DFT results

Compound	Symmetry	System	Functional	Remark	Result
AlN	P6₃mc	ordered alloy with gallium at a site fraction x = 1/2 on the aluminum sublattice, B4 parent lattice, cell formula AlGaN₂, cell symmetry P3m1, total charge 0, complete (0001) planes of Ga, [0001] tensile test under uniaxial stress conditions	r2SCAN meta-GGA	-	volumetric strain at a tensile strain of 1% 0.6 %; volumetric strain at a tensile strain of 2.5% 1.6 %; volumetric strain at a tensile strain of 5% 3.4 %; volumetric strain at a tensile strain of 7.5% 5.3 %; volumetric strain at a tensile strain of 10% 7.4 %; volumetric strain at a tensile strain of 12.5% 9.7 %
GaAs	F-43m	ordered alloy with C on 1 of 8 Ga sites, neutral Ga7CAs8 cell of symmetry F-43m, in tension along [111], other stresses relaxed	r2SCAN meta-GGA	run without spin, though a magnetic state lies lower at the highest stress	volumetric strain at a tensile strain of 10.6% 6.6 %; volumetric strain at a tensile strain of 11.2% 7.4 %